[PET-OMat-S (machine-learned potential)] ordered CdTe0.25S0.75 in Pm-3m, no. 221: atomic volume = 23.1 A^3/atom
[SevenNet-0 (machine-learned potential)] ZrRuNiSi2 in I-4m2, no. 119: GH = 42.18 GPa, Young's modulus E in the Hill approximation = 116.9 GPa, C11 = 200.0 GPa, C12 = 136.3 GPa, C13 = 157.7 GPa, C33 = 274.3 GPa
[PBEsol0] stranskiite (CuZn2As2O8), (001) face, slab thickness = 12.6 Å: ionization energy = 9.34 eV
[GGA-PBEsol] Cd3SeTe2 in I-4m2: calculated min. direct gap = 0.501 eV
[DFT-LDA] K2HgO2 in I4/mmm, (110) surface, 8.3 Å film: electron affinity χ = 2.30 eV
[r2SCAN+D3(BJ)+SOC] ZrTe2 in P-3m1, no. 164, freestanding sheet, 2 monolayers: electron work function = 4.94 eV
[DFT-LDA] (110)-oriented LiPd2Sn surface in Fm-3m, no. 225, slab thickness = 6.6 Å: density of electronic states g(E) within roughly 0.2 eV on either side of the Fermi level = 0.449 states/eV per atom
[GGA-PBE] HfSc3Ga2Al2 in C2/m, no. 12: density of electronic states g(E) within roughly 0.4 eV on either side of the Fermi level = 0.767 states/eV per atom
[GGA-PBEsol] Hf4CrN5 in I4/m, O substituting for N (next to 2 Cr and 4 Hf), 1 in 15: unit-cell edge length a = 6.973 Å, lattice parameter c = 4.465 Å, average distance from the dopant site to its 6 nearest neighbors = 2.318 Å, change in cell volume per atom = -0.228 %
[HSE] AlAs, (10-10) surface slab, roughly 14 Å in thickness, outermost As sites occupied by N: electron affinity χ = 3.51 eV
[r²SCAN] Al5In3Ga4Te2Se10, freestanding sheet (remark: doubtful): ionization energy = 5.81 eV
[GGA-PBE] (110)-oriented zinc-blende AlP surface in F-43m, no. 216, slab thickness = 11.7 Å: γ_surf = 0.90 J/m²